First-principles data

crystal, space group, system, functional, result, observed
alpha-FeSO4, Cmcm, -, revTPSS, maximum local spin moment 3.621 Bohr magnetons, "ordered moment = 4.1 μB (orthorhombic, for Fe, 4.2 K)"
TiVS2, Pmc21, "(010) surface, 5.8 Å film", DFT (PBEsol), N(E) within ~0.2 eV of EF 0.889 states/eV per atom, -
ordered Cd0.8Zn0.2Te, Imm2, -, PET-OMat-S (machine-learned potential), heat of formation -0.5 eV per atom, -
BaZrAl4Si3Ge, Pm, -, DFT (PBE), mean nearest-neighbour (NN) distance of germanium for a coordination number of 4 2.599 angstrom; mean nearest-neighbour (NN) distance of silicon for a coordination number of 4 2.536 angstrom, -
L12 TaCo3(111) slab, Pm-3m, d_slab = 8.3 Å, DFT (LDA), N(E) within ~0.2 eV of EF 1.632 states/eV per atom, -
ordered Sn0.25Si0.75O2, P2/m, -, DFT (PBE), lattice parameter a 4.352 angstrom; b lattice parameter 2.830 angstrom; c-axis lattice parameter 8.853 angstrom, -
GaAl5Sb6, Cm, "V_Sb (q = 0) defect (site 2 of 6), 36 atoms per supercell", DFT (PBEsol), mean outward displacement of first-shell atoms from the defect site -0.435 angstrom; maximum host-atom displacement Δr_max 0.872 angstrom, -
SrHfSb4, Aem2, -, DFT (PBE), N(E) within ~0.4 eV of EF 0.462 states/eV per atom, -
A15 Nb3Ga, Pm-3n, -, DFT (r2SCAN), lattice parameter a 5.164 angstrom, a = 5.172 Å (A15)
MnP-type WP, Pnma, "(100) surface, 11.4 Å film", PET-OMat-S (machine-learned potential), surface energy γ 2.1 J/m^2, -
Pd5TlAs, P4/mmm, "Tl_Pd (q = 0) defect (12-fold site), 28-atom cell, μi = μi(pure element)", DFT (PBEsol), E_f 1.7 eV, -
CdMg3Zn2Se6, P3m1, -, DFT (LDA), elastic tensor component C33 97.38 GPa; elastic tensor component C44 14.57 GPa; maximum zone-centre phonon frequency ω_max of the modelled cell 327.9 cm-1; mixing enthalpy with respect to P3m1 CdZn5Se6 and P3m1 CdMg5Se6 15.35 meV/atom, -